First-principles data

According to LAK on r²SCAN geometries, an O atom (neighbours Zn at 1.79 Å (which has 3 O), In at 2.09 Å (5 O), In at 2.26 Å (5 O); 3.45 Å from the defect) at an O vacancy (charge +1; the missing O was bonded to 2 In and 1 Zn; nearest metals In at 2.0 Å, In at 2.5 Å, Zn at 2.7 Å, Ga at 3.3 Å and In at 3.6 Å) in amorphous InGaZnO4 of low density (4.75 g/cm³) (remark: a learned potential made the glass; this form is never the stable one in HSE06) has a net s spin on the atom (in its PAW sphere) of 0.006 electrons and a net p spin on the atom (in its PAW sphere) of 0.089 electrons.

According to LAK on r²SCAN geometries, an In atom (neighbours O at 2.04, 2.12, 2.18, 2.27 and 2.27 Å; nearest metal Ga at 3.03 Å; 2.42 Å from the defect) at an O vacancy (charge +1; the missing O was bonded to 2 In and 1 Ga; nearest metals Ga at 1.8 Å, In at 2.1 Å, In at 2.4 Å, In at 2.8 Å and Ga at 3.4 Å) in non-crystalline In–Ga–Zn oxide with [In]:[Ga]:[Zn] = 2:1:1 (remark: a learned potential made the glass; this form is never the stable one in HSE06) has a net s spin on the atom (in its PAW sphere) of 0.002 electrons, a net p spin on the atom (in its PAW sphere) of 0.001 electrons and a net d spin on the atom (in its PAW sphere) of 0.001 electrons.

According to HSE06 on r²SCAN geometries, an In atom (neighbours O at 2.10, 2.15, 2.15, 2.16 and 2.22 Å; nearest metal Zn at 2.99 Å; 4.89 Å from the defect) at an O vacancy (charge +1; the missing O was bonded to 1 In and 3 Zn; nearest metals Zn at 2.0 Å, Zn at 2.2 Å, In at 2.4 Å, Zn at 2.8 Å and Zn at 3.4 Å) in amorphous In-Zn oxide (In:Zn = 1:3) (remark: a learned potential made the glass; it may ionize in a larger cell; this form is never the stable one in HSE06) has a net s spin on the atom (in its PAW sphere) of 0.002 electrons, a net p spin on the atom (in its PAW sphere) of 0.000 electrons and a net d spin on the atom (in its PAW sphere) of 0.000 electrons.

At the HSE06 on r²SCAN geometries level, an In atom (neighbours O at 2.01, 2.07, 2.09 and 2.10 Å; nearest metal Ga at 3.23 Å; 4.42 Å from the defect) at an O vacancy (charge +1; the missing O was bonded to 3 In and 1 Ga; nearest metals Ga at 1.7 Å, In at 1.9 Å, In at 2.4 Å, In at 3.2 Å and Ga at 3.4 Å) in indium gallium oxide (amorphous, 3 In per 1 Ga) (remark: a learned potential made the glass; it may ionize in a larger cell; this form is never the stable one in HSE06) shows a net s spin on the atom (in its PAW sphere) of 0.006 electrons, a net p spin on the atom (in its PAW sphere) of 0.004 electrons and a net d spin on the atom (in its PAW sphere) of 0.001 electrons.

According to HSE06 on r²SCAN geometries, an O atom (neighbours Ga at 1.87 Å (which has 3 O), Ga at 1.88 Å (4 O), In at 2.16 Å (5 O); 2.95 Å from the defect) at an O vacancy holding one H (charge 0; as H on metal; the missing O was bonded to 3 Ga; nearest metals Ga at 1.9 Å, Ga at 1.9 Å, Ga at 2.5 Å, Ga at 3.3 Å and Ga at 3.3 Å) in non-crystalline In–Ga–Zn oxide with [In]:[Ga]:[Zn] = 1:3:2 (remark: a learned potential made the glass; this form is never the stable one in HSE06) has a net s spin on the atom (in its PAW sphere) of 0.010 electrons and a net p spin on the atom (in its PAW sphere) of 0.082 electrons.

At the HSE06 on r²SCAN geometries level, a Ga atom (neighbours O at 1.89, 1.91, 1.91, 1.93 and 2.08 Å; nearest metal Ga at 2.81 Å; 4.93 Å from the defect) at an O vacancy (charge +1; the missing O was bonded to 1 In, 1 Ga and 1 Zn; nearest metals Ga at 1.9 Å, Zn at 2.3 Å, In at 2.5 Å, Ga at 3.2 Å and Zn at 3.2 Å) in non-crystalline In–Ga–Zn oxide with [In]:[Ga]:[Zn] = 1:2:1 (remark: a learned potential made the glass; this form is never the stable one in HSE06) shows a net s spin on the atom (in its PAW sphere) of 0.004 electrons, a net p spin on the atom (in its PAW sphere) of 0.004 electrons and a net d spin on the atom (in its PAW sphere) of 0.001 electrons.

At the HSE06 on r²SCAN geometries level, an H atom (neighbours Zn at 1.74 Å (which has 4 O), In at 2.08 Å (5 O), In at 2.09 Å (5 O); nearest O at 2.58 and 2.72 Å) at an O vacancy holding one H (charge 0; as H on metal; the missing O was bonded to 3 In and 1 Zn; nearest metals Zn at 1.6 Å, In at 2.1 Å, In at 2.2 Å, In at 3.6 Å and In at 3.6 Å) in amorphous In-Ga-Zn oxide (In:Ga:Zn = 4:1:1) (remark: a learned potential made the glass; this form is never the stable one in HSE06) shows a net s spin on the atom (in its PAW sphere) of 0.002 electrons.

According to DFT (r2SCAN), a Zn atom (neighbours O at 1.94, 1.95 and 1.95 Å; nearest metal Zn at 2.81 Å; 2.3 Å from the defect) at an O vacancy (charge +1; the missing O was bonded to 4 Zn; nearest metals Zn at 1.8 Å, Zn at 2.1 Å, Zn at 2.3 Å, Zn at 2.6 Å and Zn at 3.6 Å) in amorphous In-Zn oxide (In:Zn = 1:5) (remark: a learned potential made the glass; it may ionize in a larger cell; this form is never the stable one in HSE06) has a net s spin on the atom (in its PAW sphere) of 0.029 electrons, a net p spin on the atom (in its PAW sphere) of 0.033 electrons and a net d spin on the atom (in its PAW sphere) of 0.006 electrons.

According to HSE06 on r²SCAN geometries, a Ga atom (neighbours O at 1.82, 1.88 and 1.89 Å; nearest metal Zn at 3.16 Å; 1.81 Å from the defect) with the most spin in its sphere at an O vacancy (charge +1; the missing O was bonded to 2 Ga and 1 Zn; nearest metals Ga at 1.8 Å, Zn at 2.1 Å, Ga at 2.6 Å, Zn at 3.2 Å and Ga at 3.5 Å) in gallium zinc oxide (amorphous, 1 Ga per 1 Zn) (remark: a learned potential made the glass; this form is never the stable one in HSE06) has a net s spin on the atom (in its PAW sphere) of 0.122 electrons, a net p spin on the atom (in its PAW sphere) of 0.119 electrons and a net d spin on the atom (in its PAW sphere) of 0.008 electrons.

According to LAK on r²SCAN geometries, an O atom (neighbours Zn at 1.98 Å (which has 4 O), Ga at 2.00 Å (3 O), Zn at 2.06 Å (4 O), Zn at 2.31 Å (4 O); 4.35 Å from the defect) at an O vacancy holding one H (charge 0; as H on metal; the missing O was bonded to 1 Ga and 3 Zn; nearest metals Zn at 1.7 Å, Zn at 1.9 Å, Zn at 2.3 Å, Ga at 2.7 Å and Zn at 3.3 Å) in gallium zinc oxide (amorphous, 1 Ga per 2 Zn) (remark: a learned potential made the glass; this form is never the stable one in HSE06) has a net s spin on the atom (in its PAW sphere) of 0.016 electrons and a net p spin on the atom (in its PAW sphere) of 0.094 electrons.

At the DFT (r2SCAN) level, a Ga atom (neighbours O at 1.84, 1.87 and 1.87 Å; nearest metal In at 3.03 Å; 1.81 Å from the defect) with the most spin in its sphere at an O vacancy (charge +1; the missing O was bonded to 2 Ga and 1 Zn; nearest metals Ga at 1.8 Å, Ga at 1.9 Å, Zn at 2.2 Å, Zn at 3.6 Å and Zn at 3.7 Å) in non-crystalline In–Ga–Zn oxide with [In]:[Ga]:[Zn] = 1:4:1 (remark: a learned potential made the glass; this form is never the stable one in HSE06) shows a net s spin on the atom (in its PAW sphere) of 0.070 electrons, a net p spin on the atom (in its PAW sphere) of 0.085 electrons and a net d spin on the atom (in its PAW sphere) of 0.007 electrons.

According to LAK on r²SCAN geometries, a Ga atom (neighbours O at 1.77, 1.83 and 1.83 Å; H at 1.73 Å; nearest metal Zn at 2.73 Å; 1.73 Å from the defect) at an O vacancy holding two H (charge +1; as two H on metals; the missing O was bonded to 2 Ga and 1 Zn; nearest metals Zn at 1.8 Å, Ga at 1.9 Å, Ga at 2.2 Å, Ga at 3.0 Å and Ga at 3.3 Å) in gallium zinc oxide (amorphous, 2 Ga per 1 Zn) (remark: a learned potential made the glass; the structure isn't a minimum in HSE06; this form is never the stable one in HSE06) has a net s spin on the atom (in its PAW sphere) of -0.002 electrons, a net p spin on the atom (in its PAW sphere) of 0.021 electrons and a net d spin on the atom (in its PAW sphere) of 0.021 electrons.

At the HSE06 on r²SCAN geometries level, a Zn atom (neighbours O at 1.95, 1.95 and 1.98 Å; nearest metal Zn at 2.65 Å; 1.37 Å from the defect) with the most spin in its sphere at an O vacancy (charge +1; the missing O was bonded to 1 Ga and 3 Zn; nearest metals Zn at 1.4 Å, Zn at 2.1 Å, Zn at 2.2 Å, Ga at 2.3 Å and Zn at 3.4 Å) in gallium zinc oxide (amorphous, 1 Ga per 5 Zn) (remark: a learned potential made the glass; this form is never the stable one in HSE06) shows a net s spin on the atom (in its PAW sphere) of 0.073 electrons, a net p spin on the atom (in its PAW sphere) of 0.071 electrons and a net d spin on the atom (in its PAW sphere) of 0.004 electrons.

At the HSE06 on r²SCAN geometries level, a Ga atom (neighbours O at 1.84, 1.86, 1.88 and 1.97 Å; nearest metal Ga at 2.74 Å; 4.12 Å from the defect) at an O vacancy (charge +1; the missing O was bonded to 1 In and 2 Ga; nearest metals Ga at 1.8 Å, In at 2.0 Å, Ga at 2.5 Å, Ga at 3.4 Å and Ga at 3.5 Å) in indium gallium oxide (amorphous, 1 In per 5 Ga) (remark: a learned potential made the glass) shows a net s spin on the atom (in its PAW sphere) of 0.007 electrons, a net p spin on the atom (in its PAW sphere) of 0.006 electrons and a net d spin on the atom (in its PAW sphere) of 0.001 electrons.

According to LAK on r²SCAN geometries, an In atom (neighbours O at 2.08, 2.10, 2.16, 2.32 and 2.33 Å; nearest metal In at 3.21 Å; 2.06 Å from the defect) at an O vacancy (charge +1; the missing O was bonded to 3 In; nearest metals In at 1.9 Å, In at 2.1 Å, In at 2.3 Å, In at 3.4 Å and In at 3.4 Å) in indium gallium oxide (amorphous, 2 In per 1 Ga) (remark: a learned potential made the glass; this form is never the stable one in HSE06) has a net s spin on the atom (in its PAW sphere) of 0.022 electrons, a net p spin on the atom (in its PAW sphere) of 0.021 electrons and a net d spin on the atom (in its PAW sphere) of 0.012 electrons.

At the HSE06 on r²SCAN geometries level, an In atom (neighbours O at 2.04, 2.06, 2.07 and 2.08 Å; nearest metal In at 3.31 Å; 2.78 Å from the defect) at an O vacancy (charge +1; the missing O was bonded to 2 In, 1 Ga and 1 Zn; nearest metals In at 1.9 Å, Zn at 2.2 Å, Ga at 2.3 Å, In at 2.8 Å and Zn at 3.7 Å) in non-crystalline In–Ga–Zn oxide with [In]:[Ga]:[Zn] = 2:1:3 (remark: a learned potential made the glass; this form is never the stable one in HSE06) shows a net s spin on the atom (in its PAW sphere) of 0.003 electrons, a net p spin on the atom (in its PAW sphere) of 0.000 electrons and a net d spin on the atom (in its PAW sphere) of 0.002 electrons.

At the HSE06 on r²SCAN geometries level, an O atom (neighbours In at 2.07 Å (which has 3 O), In at 2.08 Å (6 O), In at 2.13 Å (6 O); 3.4 Å from the defect) at an O vacancy holding one H (charge 0; as H on metal; the missing O was bonded to 3 In and 1 Zn; nearest metals Zn at 1.9 Å, In at 2.2 Å, In at 2.8 Å, In at 3.4 Å and Zn at 3.8 Å) in non-crystalline In–Ga–Zn oxide with [In]:[Ga]:[Zn] = 1:1:2 (remark: a learned potential made the glass; this form is never the stable one in HSE06) shows a net s spin on the atom (in its PAW sphere) of 0.008 electrons and a net p spin on the atom (in its PAW sphere) of 0.089 electrons.

At the LAK on r²SCAN geometries level, a Zn atom (neighbours O at 1.88, 1.96, 2.03 and 2.06 Å; nearest metal Zn at 2.80 Å; 2.29 Å from the defect) at an O vacancy (charge +1; the missing O was bonded to 1 Ga and 3 Zn; nearest metals Zn at 1.8 Å, Zn at 2.1 Å, Zn at 2.3 Å, Ga at 2.7 Å and Zn at 2.9 Å) in amorphous In-Ga-Zn oxide (In:Ga:Zn = 1:3:6) (remark: a learned potential made the glass; this form is never the stable one in HSE06) shows a net s spin on the atom (in its PAW sphere) of -0.002 electrons, a net p spin on the atom (in its PAW sphere) of -0.002 electrons and a net d spin on the atom (in its PAW sphere) of 0.004 electrons.

At the LAK on r²SCAN geometries level, an In atom (neighbours O at 2.06, 2.13, 2.20, 2.26 and 2.33 Å; nearest metal Zn at 3.05 Å; 2.18 Å from the defect) with the most spin in its sphere at an O vacancy (charge +1; the missing O was bonded to 4 In; nearest metals In at 2.2 Å, In at 2.3 Å, In at 2.4 Å, In at 2.5 Å and In at 3.2 Å) in non-crystalline In–Ga–Zn oxide with [In]:[Ga]:[Zn] = 4:2:3 (remark: a learned potential made the glass; it may ionize in a larger cell; this form is never the stable one in HSE06) shows a net s spin on the atom (in its PAW sphere) of 0.041 electrons, a net p spin on the atom (in its PAW sphere) of 0.021 electrons and a net d spin on the atom (in its PAW sphere) of 0.004 electrons.

At the LAK on r²SCAN geometries level, a Ga atom (neighbours O at 1.84, 1.85, 1.88 and 1.94 Å; nearest metal Ga at 2.69 Å; 4.61 Å from the defect) at an O vacancy (charge +1; the missing O was bonded to 3 Ga; nearest metals Ga at 2.0 Å, Ga at 2.4 Å, Ga at 2.5 Å, Ga at 3.1 Å and Zn at 3.5 Å) in gallium zinc oxide (amorphous, 5 Ga per 1 Zn) (remark: a learned potential made the glass; this form is never the stable one in HSE06) shows a net s spin on the atom (in its PAW sphere) of 0.004 electrons, a net p spin on the atom (in its PAW sphere) of 0.003 electrons and a net d spin on the atom (in its PAW sphere) of 0.001 electrons.

At the LAK on r²SCAN geometries level, an O atom (neighbours In at 2.09 Å (which has 6 O), In at 2.14 Å (4 O), In at 2.19 Å (6 O), In at 2.38 Å (6 O); 3.1 Å from the defect) at an O vacancy (charge +1; the missing O was bonded to 4 In; nearest metals In at 1.7 Å, In at 2.2 Å, In at 2.3 Å, In at 2.4 Å and Zn at 3.7 Å) in non-crystalline In–Ga–Zn oxide with [In]:[Ga]:[Zn] = 5:1:6 (remark: a learned potential made the glass; it may ionize in a larger cell; this form is never the stable one in HSE06) shows a net s spin on the atom (in its PAW sphere) of 0.005 electrons and a net p spin on the atom (in its PAW sphere) of 0.037 electrons.

At the DFT (r2SCAN) level, a Ga atom (neighbours O at 1.82, 1.86 and 1.87 Å; nearest metal Zn at 2.63 Å; 1.84 Å from the defect) with the most spin in its sphere at an O vacancy (charge +1; the missing O was bonded to 2 In, 1 Ga and 1 Zn; nearest metals Ga at 1.8 Å, Zn at 2.0 Å, In at 2.5 Å, In at 3.0 Å and Ga at 3.5 Å) in non-crystalline In–Ga–Zn oxide with [In]:[Ga]:[Zn] = 5:1:3 (remark: a learned potential made the glass; this form is never the stable one in HSE06) shows a net s spin on the atom (in its PAW sphere) of 0.069 electrons, a net p spin on the atom (in its PAW sphere) of 0.109 electrons and a net d spin on the atom (in its PAW sphere) of 0.008 electrons.

According to HSE06 on r²SCAN geometries, a Ga atom (neighbours O at 1.94, 1.96, 1.97, 2.02 and 2.24 Å; H at 1.65 Å; nearest metal Ga at 2.94 Å; 1.65 Å from the defect) at an O vacancy holding one H (charge 0; as H on metal; the missing O was bonded to 3 Ga; nearest metals Ga at 1.7 Å, Ga at 1.8 Å, Ga at 1.9 Å, Ga at 3.3 Å and Ga at 3.3 Å) in amorphous form of Ga2O3 (remark: a learned potential made the glass; this form is never the stable one in HSE06) has a net s spin on the atom (in its PAW sphere) of 0.029 electrons, a net p spin on the atom (in its PAW sphere) of 0.027 electrons and a net d spin on the atom (in its PAW sphere) of 0.007 electrons.

According to HSE06 on r²SCAN geometries, an In atom (neighbours O at 2.09, 2.11, 2.15 and 2.21 Å; nearest metal In at 3.15 Å; 2.01 Å from the defect) with the most spin in its sphere at an O vacancy holding one H (charge 0; as H on metal; the missing O was bonded to 2 In, 1 Ga and 1 Zn; nearest metals In at 2.0 Å, In at 2.1 Å, In at 2.5 Å, Zn at 2.6 Å and Ga at 3.2 Å) in non-crystalline In–Ga–Zn oxide with [In]:[Ga]:[Zn] = 3:1:1 (remark: a learned potential made the glass; this form is never the stable one in HSE06) has a net s spin on the atom (in its PAW sphere) of 0.090 electrons, a net p spin on the atom (in its PAW sphere) of 0.063 electrons and a net d spin on the atom (in its PAW sphere) of 0.010 electrons.